When Sc2TlP [R-3m] is calculated with DFT-r2SCAN, the interband ε2 (3 eV) is 14 and the interband ε2 (5 eV) is 5.6.
We ran DFT-r2SCAN on MgAg12Al6 [R-3] and found that its interband ε2 (3 eV) is 9.0 and its interband ε2 (5 eV) is 3.8.